- amorphous InGaZnO4 (cooled at 270 K/ps), O atom (neighbours Ga at 1.86 Å (which has 4 O), In at 2.04 Å (3 O), Zn at 2.06 Å (4 O); 2.55 Å from the defect) at an O vacancy holding one H (charge 0; as H on metal; the missing O was bonded to 2 In, 1 Ga and 1 Zn; nearest metals Ga at 1.8 Å, Zn at 1.8 Å, In at 2.3 Å, In at 3.5 Å and In at 3.6 Å): LAK on r2SCAN geometries (remark: a learned potential made the glass; this form is never the stable one in HSE06) N<sub>s</sub>↑ − N<sub>s</sub>↓ in the atom's PAW sphere 0.005 electrons, spin-up minus spin-down p occupancy of the atom's PAW sphere 0.089 electrons
- a-Ga<sub>2</sub>O<sub>3</sub>, Ga atom (neighbours O at 1.79, 1.81, 1.81 and 1.97 Å; nearest metal Ga at 2.84 Å; 2.7 Å from the defect) at interstitial H (charge 0; as unbonded H; nearest metals Ga at 2.4 Å, Ga at 2.7 Å, Ga at 2.8 Å, Ga at 2.9 Å and Ga at 3.0 Å): r2SCAN meta-GGA (remark: a learned potential made the glass; this form is never the stable one in HSE06) N<sub>s</sub>↑ − N<sub>s</sub>↓ in the atom's PAW sphere -0.001 electrons, spin-up minus spin-down p occupancy of the atom's PAW sphere -0.002 electrons, d-projected spin population within the atomic PAW sphere 0.000 electrons
- amorphous mixed oxide of indium, gallium and zinc in the atomic proportions 1:1:4, Zn atom (neighbours O at 1.99, 2.00, 2.07 and 2.16 Å; H at 1.87 Å; nearest metal Zn at 2.99 Å; 1.87 Å from the defect) at an O vacancy holding two H (charge +1; as two H on metals; the missing O was bonded to 2 In and 2 Zn; nearest metals Zn at 2.0 Å, In at 2.0 Å, Zn at 2.2 Å, In at 2.9 Å and Ga at 3.0 Å): LAK on r2SCAN geometries (remark: a learned potential made the glass; the structure isn't a minimum in HSE06; this form is never the stable one in HSE06) N<sub>s</sub>↑ − N<sub>s</sub>↓ in the atom's PAW sphere -0.004 electrons, spin-up minus spin-down p occupancy of the atom's PAW sphere 0.008 electrons, d-projected spin population within the atomic PAW sphere 0.035 electrons
- a-GaZnO (Ga:Zn = 1:2), O atom (neighbours Zn at 1.98 Å (which has 4 O), Ga at 2.00 Å (3 O), Zn at 2.06 Å (4 O), Zn at 2.31 Å (4 O); 4.35 Å from the defect) at an O vacancy holding one H (charge 0; as H on metal; the missing O was bonded to 1 Ga and 3 Zn; nearest metals Zn at 1.7 Å, Zn at 1.9 Å, Zn at 2.3 Å, Ga at 2.7 Å and Zn at 3.3 Å): r2SCAN meta-GGA (remark: a learned potential made the glass; this form is never the stable one in HSE06) N<sub>s</sub>↑ − N<sub>s</sub>↓ in the atom's PAW sphere 0.016 electrons, spin-up minus spin-down p occupancy of the atom's PAW sphere 0.089 electrons
- a-InGaO (In:Ga = 2:1), O atom (neighbours Ga at 2.02 Å (which has 5 O), In at 2.05 Å (4 O), In at 2.10 Å (5 O); 2.67 Å from the defect) at an O vacancy (charge +1; the missing O was bonded to 4 In; nearest metals In at 1.9 Å, In at 2.1 Å, In at 2.3 Å, In at 2.5 Å and Ga at 3.4 Å): HSE06 on r2SCAN geometries (remark: a learned potential made the glass; it may ionize in a larger cell; this form is never the stable one in HSE06) N<sub>s</sub>↑ − N<sub>s</sub>↓ in the atom's PAW sphere 0.007 electrons, spin-up minus spin-down p occupancy of the atom's PAW sphere 0.070 electrons
- amorphous mixed oxide of indium, gallium and zinc in the atomic proportions 4:1:1, In atom (neighbours O at 2.11, 2.12, 2.14, 2.26, 2.32 and 2.38 Å; H at 2.20 Å; nearest metal In at 3.24 Å; 2.2 Å from the defect) at interstitial H (charge 0; as H on metal; nearest metals In at 2.2 Å, In at 2.6 Å, Ga at 2.6 Å, In at 2.7 Å and In at 3.0 Å): HSE06 on r2SCAN geometries (remark: a learned potential made the glass; the structure isn't a minimum in HSE06; this form is never the stable one in HSE06) N<sub>s</sub>↑ − N<sub>s</sub>↓ in the atom's PAW sphere -0.014 electrons, spin-up minus spin-down p occupancy of the atom's PAW sphere -0.003 electrons, d-projected spin population within the atomic PAW sphere 0.011 electrons
- amorphous mixed oxide of indium, gallium and zinc in the atomic proportions 1:1:2, O atom (neighbours Ga at 1.81 Å (which has 3 O), Zn at 1.94 Å (4 O), Zn at 1.96 Å (4 O); 3.23 Å from the defect) at an O vacancy (charge +1; the missing O was bonded to 1 In, 1 Ga and 2 Zn; nearest metals Ga at 1.9 Å, Zn at 1.9 Å, In at 2.1 Å, Zn at 2.4 Å and In at 3.3 Å): HSE06 on r2SCAN geometries (remark: a learned potential made the glass; it may ionize in a larger cell; this form is never the stable one in HSE06) N<sub>s</sub>↑ − N<sub>s</sub>↓ in the atom's PAW sphere 0.003 electrons, spin-up minus spin-down p occupancy of the atom's PAW sphere 0.060 electrons
- amorphous mixed oxide of indium, gallium and zinc in the atomic proportions 1:2:1, O atom (neighbours Ga at 1.88 Å (which has 4 O), Ga at 1.94 Å (4 O), In at 2.19 Å (5 O), In at 2.43 Å (5 O); 2.96 Å from the defect) at an O vacancy holding one H (charge 0; as H on metal; the missing O was bonded to 3 In and 1 Ga; nearest metals Ga at 2.2 Å, In at 2.4 Å, In at 2.5 Å, In at 2.6 Å and Zn at 3.1 Å): r2SCAN meta-GGA (remark: a learned potential made the glass; it may ionize in a larger cell; this form is never the stable one in HSE06) N<sub>s</sub>↑ − N<sub>s</sub>↓ in the atom's PAW sphere 0.012 electrons, spin-up minus spin-down p occupancy of the atom's PAW sphere 0.055 electrons